Calculated properties

Compound & System & Functional & Remark & Result \\
\hline
clean (110) surface of molybdenum & C atom (bonded to H and 2 C, and to Mo of the surface; one of 2 alike) of intact adsorbed RuCp2, areal coverage of 0.89 per square nanometer & RPBE ΔSCF on r2SCAN+rVV10 geometries & its lab check passed, but had no case like this; partly dissociated, with a bond stretched by over 18% & core-level C 1s binding energy (from the Fermi level, calibrated to one measured line) 283.85 eV \\
(101)-oriented α-cristobalite SiO2 with a single-silanol surface concentration of 4.9 × 10¹⁴ cm⁻² & C atom (in C6H20HfN3O3Sn; bonded to 3 H and N; one of 6 alike) of the adsorbed product of the step Hf-O-H* + Sn(NMe2)4 → Hf-O-Sn(NMe2)3* + HNMe2 (earlier: HfCl4 binds at O-H and loses Cl as HCl, then H2O replaces the grafted group's Cl with OH, releasing HCl (three times)), areal coverage of 0.61 per square nanometer & HSE06 ΔSCF on r2SCAN+rVV10 geometries & its lab check passed, but had no case like this; the product may have lower forms & core-level C 1s binding energy (from the vacuum level of the adsorbate-free surface, calibrated to one measured line) 291.44 eV \\